DFT results

| formula | space group | system | measured | method | bulk modulus B [GPa] |
|---|---|---|---|---|---|
| AgCuGeTe3 | Cm | - | - | SevenNet-l3i5 (machine-learned potential) | 43 |
| Ba3TaTi2O9 | P4/mmm | - | - | SevenNet-l3i5 (machine-learned potential) | 138 |
| tin cadmium zinc oxide (SnCdZn2O4) | P1 | - | - | SevenNet-l3i5 (machine-learned potential) | 89 |
| Al2PAs | R3m | - | - | PET-OMAD-S (machine-learned potential) | 75 |
| L12 PtFe3 | Pm-3m | - | - | DFT-PBEsol | 191 |
| lithium tin nitride (Li2SnN2) | P-3m1 | - | - | DFT-PBE | 113 |
| HgMg2S2Se | P3m1 | - | - | DFT-PBEsol | 55 |
| barium zirconium lead oxide (Ba2ZrPbO6) | P4/mmm | - | - | DFT-r2SCAN | 148 |
| zinc nickel titanium oxide (ZnNiTi2O6) | R3 | - | - | PET-OMat-S (machine-learned potential) | 172 |
| In6P5As | P3m1 | - | - | GFN1-xTB (tight binding) | 65 |
| niningerite (magnesium monosulfide) | - | - | bulk modulus 78.9 GPa | DFT-r2SCAN | 80 |
| CaAl2S4 | Fd-3m | - | - | DFT-PBEsol | 76 |
| strontium zirconium tin oxide (Sr2ZrSnO6) | Fm-3m | on the lattice of Ba2ZrSnO6 | - | MACE-MPA-0 (machine-learned potential) | 118 |
| Pd-Ag-Au-In compound PdAgAuIn | P3m1 | - | - | PET-OMat-S (machine-learned potential) | 88 |
| tungsten molybdenum silicide (WMo2Si6) | C222 | - | - | DFT-r2SCAN | 227 |
| Co-Ni-Cu compound CoNiCu | P3m1 | - | - | SevenNet-0 (machine-learned potential) | 170 |
| In2Al3P2As3 | Imm2 | - | - | DFT-PBEsol | 70 |
| Sc6CdB2Sb | P4/mmm | - | - | PET-OMAD-S (machine-learned potential) | 78 |
| lithium bismuthate | R-3c | - | - | DFT-PBEsol | 116 |
| indium gallium nitride (InGaN2) | P4/mmm | - | - | DFT-PBEsol | 193 |
| mercury cadmium zinc selenide (HgCd3Zn3Se7) | R3m | - | - | PET-OMAD-S (machine-learned potential) | 55 |
| face-centered cubic gold | - | - | bulk modulus 173.2 GPa (300 K) | DFT-PBE | 147 |
| titanium indium aluminum carbide (Ti4InAlC2) | P-6m2 | - | - | PET-OMAD-S (machine-learned potential) | 130 |
| ilmenite-type potassium metaantimonate | - | - | - | DFT-PBEsol | 72 |